First-principles data

Calculations on HgCa (space group Cmmm) (at a (110) biaxial strain of +1%) with vdW-DF-cx yield a density of states N(E) averaged over approximately E_F ± 0.4 eV of 0.599 states/eV per atom. Calculations on a P_N center (site 1 of 2) in Hf4CN3 (space group R-3m) (1-in-12 replacement) with LDA yield a density of states N(E) averaged over approximately E_F ± 0.4 eV of 0.247 states/eV per atom. Calculations on a Bi_Pt center in PtSSe (space group P-3m1) (1-in-8 replacement) with r2SCAN+rVV10 yield a density of states N(E) averaged over approximately E_F ± 0.4 eV of 0.228 states/eV per atom. With PBEsol, we obtain for a Pb_In center in Ga2InBP4 (space group P3m1) (1-in-4 replacement) (remark: doubtful) a density of states N(E) averaged over approximately E_F ± 0.4 eV of 0.125 states/eV per atom. With LAK, we obtain for an Au_Li^× center (next to 4 Ge and 4 Li) in AuLi2Ge (space group F-43m) (simulation box of 32 atoms) a density of states N(E) averaged over approximately E_F ± 0.4 eV of 0.220 states/eV per atom. Calculations on PbBa (space group P21/m) with PBE yield a density of states N(E) averaged over approximately E_F ± 0.4 eV of 0.508 states/eV per atom. With LDA, we obtain for a Bi_Te center in Sn2S2SeTe (space group P3m1) (+1% biaxial strain in the (0001) plane (indexed on the ordered cell), 1 in 4) a density of states N(E) averaged over approximately E_F ± 0.4 eV of 0.400 states/eV per atom. With PBE, we obtain for a v_Mg^× center (site 3 of 3) in ordered MgS0.8Te0.2 (space group R-3m) (simulation box of 30 atoms) a density of states N(E) averaged over approximately E_F ± 0.4 eV of 0.164 states/eV per atom. With PBE, we obtain for a Ni_Pd center in ThCr2Si2-type Pd2LaAs2 (1-in-10 replacement) a density of states N(E) averaged over approximately E_F ± 0.4 eV of 0.392 states/eV per atom. Calculations on a Hf_Nb center in A15 AlNb3 (space group Pm-3n) (1-in-24 replacement) with r²SCAN yield a density of states N(E) averaged over approximately E_F ± 0.4 eV of 1.143 states/eV per atom. Calculations on a v_Te^× center (next to 2 Nd and 4 Te) in a sheet of LaNdTe6 (simulation box of 32 atoms) with PBEsol yield a density of states N(E) averaged over approximately E_F ± 0.4 eV of 0.925 states/eV per atom, a spin polarization ratio near the Fermi energy of 65.09 % and a largest local magnetic moment (spin contribution) of 3.186 μ_B. With PBE, we obtain for a Ga_Si center (6-fold site) in PtIrSi2 (space group P21/m) (doped with 25% gallium) a density of states N(E) averaged over approximately E_F ± 0.4 eV of 0.250 states/eV per atom. With PBE, we obtain for Ir6YLuBC3 (space group P-6m2) a density of states N(E) averaged over approximately E_F ± 0.4 eV of 0.402 states/eV per atom. Calculations on C substituting for N in TiN (space group I4/mmm) (under -0.75% of biaxial strain in the (001) plane, 25% C) with PBE yield a density of states N(E) averaged over approximately E_F ± 0.4 eV of 0.334 states/eV per atom. With revPBE, we obtain for TaWTe4 (space group P-6m2) (remark: doubtful: the average over energy may be far from the value at the Fermi level itself, and can even change the other way) a density of states N(E) averaged over approximately E_F ± 0.4 eV of 0.436 states/eV per atom. With r2SCAN+rVV10, we obtain for a neutral Ti-on-Zr antisite in Zr2Ti3N5 (space group C2/m) (30-atom cell) a density of states N(E) averaged over approximately E_F ± 0.4 eV of 0.407 states/eV per atom. Calculations on a C_i^× center in Hf2CO (space group R-3m) (simulation box of 28 atoms) with PBEsol yield a density of states N(E) averaged over approximately E_F ± 0.4 eV of 0.226 states/eV per atom. With PBE, we obtain for Co substituting for Ni in Fe2PtNi (space group P4/mmm) (25% Co) a density of states N(E) averaged over approximately E_F ± 0.4 eV of 0.845 states/eV per atom, a spin polarization ratio near the Fermi energy of -30.07 %, a total magnetic moment per cell of 26.14 μ_B and a largest local magnetic moment (spin contribution) of 2.691 μ_B. Calculations on a Mn_Ni center (site 4 of 4) in Ni4Pd2Pt3Fe3 (space group Pmm2) (doped with 25% manganese) with r²SCAN yield a density of states N(E) averaged over approximately E_F ± 0.4 eV of 0.657 states/eV per atom, a spin polarization ratio near the Fermi energy of -45.84 %, a total magnetic moment per cell of 17.89 μ_B and a largest local magnetic moment (spin contribution) of 3.922 μ_B. With r²SCAN, we obtain for Fe substituting for Pd in PtPdSi2 (space group P21/m) (under -3% of biaxial strain in the (010) plane (on the ordered crystal's own axes), 1 in 8) a density of states N(E) averaged over approximately E_F ± 0.4 eV of 0.215 states/eV per atom. Calculations on MAX-phase GaTi2C with vdW-DF-cx yield a density of states N(E) averaged over approximately E_F ± 0.4 eV of 0.374 states/eV per atom. Calculations on a Hf_Ta^× center in TaHfSi2 (space group P4/mmm) (simulation box of 32 atoms) with optB88-vdW yield a density of states N(E) averaged over approximately E_F ± 0.4 eV of 0.472 states/eV per atom. With r²SCAN, we obtain for ordered Pt2Ge0.5Si0.5 (space group C2/m) a density of states N(E) averaged over approximately E_F ± 0.4 eV of 0.259 states/eV per atom. Calculations on a v_C^× center (site 2 of 2) in TaC (space group P63mc) (simulation box of 32 atoms) with PBE yield a density of states N(E) averaged over approximately E_F ± 0.4 eV of 0.423 states/eV per atom. With PBEsol, we obtain for YNbSe4 (space group P-6m2) (remark: doubtful) a density of states N(E) averaged over approximately E_F ± 0.4 eV of 0.836 states/eV per atom. Calculations on a v_Ni^× center in NiPdGe2 (space group Pmn21) (simulation box of 32 atoms) with PBEsol yield a density of states N(E) averaged over approximately E_F ± 0.4 eV of 0.317 states/eV per atom. Calculations on a neutral Cu vacancy (next to 1 Al and 11 Cu) in Cu3Al (space group P21/m) (32-atom cell) with revPBE yield a density of states N(E) averaged over approximately E_F ± 0.4 eV of 0.280 states/eV per atom. With PBE, we obtain for a freestanding sheet of ordered Sn0.5Si0.5Se2 (remark: doubtful) a density of states N(E) averaged over approximately E_F ± 0.4 eV of 0.130 states/eV per atom. With LDA, we obtain for Ga substituting for Si (next to 6 Co, 1 Pd and 6 Si) in Co3PdSi4 (space group R3) (12.5% Ga) a density of states N(E) averaged over approximately E_F ± 0.4 eV of 0.305 states/eV per atom. With r²SCAN, we obtain for Ni5FeCoMn (space group P4/mmm) a density of states N(E) averaged over approximately E_F ± 0.4 eV of 0.874 states/eV per atom, a spin polarization ratio near the Fermi energy of -63.70 % and a largest local magnetic moment (spin contribution) of 3.476 μ_B. Calculations on a P_C center (site 3 of 4) in NbTa5C6 (space group P2/m) (doped with 16.7% phosphorus) with optB86b-vdW yield a density of states N(E) averaged over approximately E_F ± 0.4 eV of 0.396 states/eV per atom. With LDA, we obtain for YSc2N3 (space group P-3m1) a density of states N(E) averaged over approximately E_F ± 0.4 eV of 0.042 states/eV per atom.